{"compound": "Au₂Cu₂SnSb", "space_group": "I4mm, no. 107", "method": "r²SCAN", "remark": "doubtful: it includes the strain energy of another functional's geometry", "formation enthalpy [eV atom⁻¹]": -0.03}
{"compound": "cubic rubidium lead bromide", "method": "SevenNet-l3i5 (machine-learned potential)", "formation enthalpy [eV atom⁻¹]": -1.34}
{"compound": "In2NbSbO8", "space_group": "Cm", "method": "GGA-PBEsol", "formation enthalpy [eV atom⁻¹]": -1.84}
{"compound": "HfSnS₂Se₂", "space_group": "P3m1, no. 156", "method": "PBE+D3(BJ)", "formation enthalpy [eV atom⁻¹]": -0.97}
{"compound": "TiNbAl6", "space_group": "C2/m", "method": "MS2", "remark": "doubtful: it includes the strain energy of another functional's geometry", "formation enthalpy [eV atom⁻¹]": -0.41}
{"compound": "ordered Cd₀.₅Zn₀.₅S", "space_group": "P3m1, no. 156", "method": "AM05", "formation enthalpy [eV atom⁻¹]": -0.64}
{"compound": "triple perovskite barium cobalt tantalate", "method": "WC", "remark": "doubtful: it includes the strain energy of another functional's geometry", "formation enthalpy [eV atom⁻¹]": -2.96}
{"compound": "ordered InAs₀.₂₅Sb₀.₇₅", "space_group": "P3m1, no. 156", "method": "GGA-PBE", "formation enthalpy [eV atom⁻¹]": -0.13}